Computed values

With r2SCAN+rVV10, we obtain for P213 RuSi(110) on F-43m GaAs(110) a work of interfacial separation of 1.85 J/m^2, a shortest distance across the interface of 2.34 angstrom and an interface dipole Δ of 0.661 eV.
With r2SCAN+rVV10 with HSE06 band edges, we obtain for rhombohedral Ni3C (01-12) on cubic BAs (110) (remark: this method failed a lab check: a barrier's change between two metals on one substrate) a barrier height ΦBn of 1.36 eV and a barrier height ΦBp of 0.394 eV.
With r²SCAN, we obtain for ZnCr4Se3S (P-31m) (remark: the magnetic order is undecided) a net magnetic moment μ of 0.0 μ_B/atom.
Calculations on NaB7C2 (P4/mmm) with r2SCAN+rVV10 yield a calculated band gap Eg of 0.3 eV.